With r2SCAN, we obtain for a Ga atom (bonded to 4 O; 3.45 Å from the defect) at interstitial H (charge -1; as a hydroxyl; nearest metals Zn at 2.3 Å, Zn at 2.4 Å, In at 2.4 Å, Zn at 2.5 Å and Ga at 3.3 Å) in a-InGaZnO (In:Ga:Zn = 2:1:2) (remark: not checked against measurements; a learned potential made the glass; it may ionize in a larger cell; metals trap two of the electrons, and in HSE06 such forms are almost never as stable as charge +1; without the cell's charged background, about 0.2 eV higher per unit of positive charge; with the core hole its sign may differ) a Ga 1s binding energy shift in the initial-state approximation, relative to the Ga mean in the pristine film of -0.49 eV and an initial-state Ga 1s core-level binding energy shift relative to the same atom in the defect-free structure of 0.12 eV.